SrPdGa2 (R-3m), (11-20) surface, 4.3 Å film | r2SCAN meta-GGA | avg. NN distance r_NN 2.713 Å | slab thickness between the outermost nuclei 2.228 Å | shortest interatomic distance 2.542 Å
CoPt2Cu2 (R-3m), (10-11) surface, 6.9 Å film | DFT (PBEsol) | avg. NN distance r_NN 2.495 Å | slab thickness between the outermost nuclei 6.240 Å | shortest interatomic distance 2.443 Å
orthorhombic ordered Hf0.7Zr0.3 (Immm), (100)-oriented surface, 9.6 Å thick layer | r2SCAN meta-GGA | avg. NN distance r_NN 2.943 Å | slab thickness between the outermost nuclei 7.348 Å | shortest interatomic distance 2.853 Å
monoclinic Ag2Ba4N (P21/m), (010)-oriented surface, 3.8 Å thick layer | r2SCAN meta-GGA | avg. NN distance r_NN 2.553 Å | shortest interatomic distance 2.464 Å
RhZn2Ga (P63/mmc), (0001) surface, 11.9 Å film | r2SCAN meta-GGA | avg. NN distance r_NN 2.495 Å | slab thickness between the outermost nuclei 10.30 Å | shortest interatomic distance 2.415 Å
BaSrPtGe (R3m), (11-20) surface, 4.4 Å film | r2SCAN meta-GGA | avg. NN distance r_NN 2.747 Å | slab thickness between the outermost nuclei 2.743 Å | shortest interatomic distance 2.469 Å
MoPd3 (R-3m), (10-10) surface, 7.9 Å film | r2SCAN meta-GGA | avg. NN distance r_NN 2.645 Å | slab thickness between the outermost nuclei 7.378 Å | shortest interatomic distance 2.488 Å
PtGdP, slab cut parallel to the (11-20) plane, about 10 Å thick, with yttrium in place of the outermost gadolinium | DFT (PBEsol) | avg. NN distance r_NN 2.544 Å | vertical distance between the top and bottom atoms 8.452 Å | d_NN between a substituted site and the rest of the film 2.911 Å
monoclinic PtGeSb (P21/c), (010)-oriented surface, 12.9 Å thick layer | r2SCAN meta-GGA | avg. NN distance r_NN 2.519 Å | slab thickness between the outermost nuclei 11.47 Å | shortest interatomic distance 2.396 Å
tetragonal Rh2KP2 (I4/mmm), (101)-oriented surface, 11.1 Å thick layer | r2SCAN meta-GGA | avg. NN distance r_NN 2.503 Å | slab thickness between the outermost nuclei 10.24 Å | shortest interatomic distance 2.244 Å
monoclinic Ti3Se4 (C2/m), (110)-oriented surface, 10.0 Å thick layer | r2SCAN meta-GGA | avg. NN distance r_NN 2.477 Å | slab thickness between the outermost nuclei 9.543 Å | shortest interatomic distance 2.395 Å
tetragonal CuRu4Nb3 (I4/mmm), (100)-oriented surface, 8.8 Å thick layer | r2SCAN meta-GGA | avg. NN distance r_NN 2.565 Å | slab thickness between the outermost nuclei 6.814 Å | shortest interatomic distance 2.476 Å
ZrTi4Ir (C2/m), (100) surface, 4.0 Å film | r2SCAN meta-GGA | avg. NN distance r_NN 2.599 Å | slab thickness between the outermost nuclei 2.308 Å | shortest interatomic distance 2.576 Å
cubic NiIrTiSc (F-43m), (110)-oriented surface, 10.9 Å thick layer | r2SCAN meta-GGA | avg. NN distance r_NN 2.591 Å | slab thickness between the outermost nuclei 9.305 Å | shortest interatomic distance 2.471 Å
tetragonal PtRh2Sc3 (P4/mmm), (110)-oriented surface, 9.1 Å thick layer | r2SCAN meta-GGA | avg. NN distance r_NN 2.716 Å | slab thickness between the outermost nuclei 7.006 Å | shortest interatomic distance 2.611 Å
tetragonal Pt2Th (I4/mmm), (001)-oriented surface, 14.3 Å thick layer | r2SCAN meta-GGA | avg. NN distance r_NN 2.895 Å | slab thickness between the outermost nuclei 11.62 Å | shortest interatomic distance 2.854 Å
triclinic Au2GeBi2 (P-1), (100)-oriented surface, 7.9 Å thick layer | DFT (PBEsol) | avg. NN distance r_NN 2.717 Å | slab thickness between the outermost nuclei 6.374 Å | shortest interatomic distance 2.567 Å
tetragonal ZnAg4Pd5 (P4/mmm), (110)-oriented surface, 6.0 Å thick layer | r2SCAN meta-GGA | avg. NN distance r_NN 2.714 Å | slab thickness between the outermost nuclei 4.290 Å | shortest interatomic distance 2.533 Å
cubic AlTl2NaF6 (Fm-3m), (110)-oriented surface, 8.8 Å thick layer | HSE06 hybrid DFT | avg. NN distance r_NN 2.050 Å | slab thickness between the outermost nuclei 8.313 Å | shortest interatomic distance 1.789 Å
tetragonal Zn2CdMgO4 (I-4m2), (100)-oriented surface, 11.1 Å thick layer | HSE06 hybrid DFT | avg. NN distance r_NN 2.101 Å | slab thickness between the outermost nuclei 9.168 Å | shortest interatomic distance 2.024 Å
Pd3Al (I4/mcm), (101) surface, 6.7 Å film | r2SCAN meta-GGA | avg. NN distance r_NN 2.496 Å | slab thickness between the outermost nuclei 4.671 Å | shortest interatomic distance 2.468 Å
Ni3Cu4 (C2/m), (100) surface, 12.3 Å film | DFT (PBEsol) | avg. NN distance r_NN 2.434 Å | slab thickness between the outermost nuclei 11.55 Å | shortest interatomic distance 2.385 Å
tetragonal PbCa4Te5 (I4/mmm), (100)-oriented surface, 9.0 Å thick layer | HSE06 hybrid DFT | avg. NN distance r_NN 3.067 Å | slab thickness between the outermost nuclei 7.296 Å | shortest interatomic distance 3.028 Å
trigonal Al2BP2As (P3m1), (11-20)-oriented surface, 9.2 Å thick layer | r2SCAN meta-GGA | avg. NN distance r_NN 2.160 Å | slab thickness between the outermost nuclei 8.103 Å | shortest interatomic distance 1.907 Å
tetragonal PdBaSiGe2 (I4mm), (100)-oriented surface, 4.5 Å thick layer | r2SCAN meta-GGA | avg. NN distance r_NN 2.654 Å | slab thickness between the outermost nuclei 2.986 Å | shortest interatomic distance 2.439 Å
trirutile V2WO6, (001)-oriented surface, 17.2 Å thick layer | DFT (PBEsol) | avg. NN distance r_NN 1.899 Å | slab thickness between the outermost nuclei 15.64 Å | shortest interatomic distance 1.810 Å
monoclinic In3AsS3 (Cm), (010)-oriented surface, 8.1 Å thick layer | HSE06 hybrid DFT | avg. NN distance r_NN 2.441 Å | slab thickness between the outermost nuclei 7.677 Å | shortest interatomic distance 2.368 Å
K2TiBr4I2 (C2/m), (001) surface, 12.5 Å film | HSE06 hybrid DFT | avg. NN distance r_NN 2.762 Å | slab thickness between the outermost nuclei 10.59 Å | shortest interatomic distance 2.497 Å
Cd3Hg2Se2Te3 (Cm), (010) surface, 9.0 Å film | HSE06 hybrid DFT | avg. NN distance r_NN 2.683 Å | slab thickness between the outermost nuclei 7.448 Å | shortest interatomic distance 2.606 Å
tetragonal YMg2 (I41/amd), (001)-oriented surface, 6.9 Å thick layer | r2SCAN meta-GGA | avg. NN distance r_NN 3.120 Å | slab thickness between the outermost nuclei 4.381 Å | shortest interatomic distance 3.063 Å
RuCs4O4, slab cut parallel to the (010) plane, ca. 13 Å thick, in the ordered crystal's own setting, outermost O sites occupied by S | DFT (PBEsol) | avg. NN distance r_NN 2.381 Å | vertical distance between the top and bottom atoms 13.69 Å | d_NN between a substituted site and the rest of the film 2.257 Å
Ga2Ni2Sr, slab cut parallel to the (001) plane, ca. 9 Å thick, in the ordered crystal's own setting, outermost Ni sites occupied by Rh | DFT (PBEsol) | avg. NN distance r_NN 2.480 Å | vertical distance between the top and bottom atoms 8.696 Å | d_NN between a substituted site and the rest of the film 2.366 Å